## TmAuSn (F-43m)
LDA (VWN) results
D(E) averaged from about 0.2 eV below to about 0.2 eV above EF: 4.986 states/eV per atom
mean Fermi speed: 0.528 10⁵ m/s
spin polarization around the Fermi energy: -90.37 %
largest single-site spin moment (m_max): 1.402 Bohr magnetons

## Pd2Au3In2, (100) film, about 9 Å thick (on the ordered crystal's own axes), with Sn for the outermost Pd
GGA-PBEsol results
remark: doubtful
D(E) averaged from about 0.2 eV below to about 0.2 eV above EF: 0.406 states/eV per atom

## Ti5TaCo4 (P4/mmm), (110) surface, 8.3 Å film
r2SCAN+rVV10 results
remark: doubtful
D(E) averaged from about 0.2 eV below to about 0.2 eV above EF: 0.666 states/eV per atom
spin polarization around the Fermi energy: 16.26 %
largest single-site spin moment (m_max): 1.357 Bohr magnetons

## SnTa8(100) (I4/mmm), 19.6 Å thick film
BEEF-vdW results
D(E) averaged from about 0.2 eV below to about 0.2 eV above EF: 1.054 states/eV per atom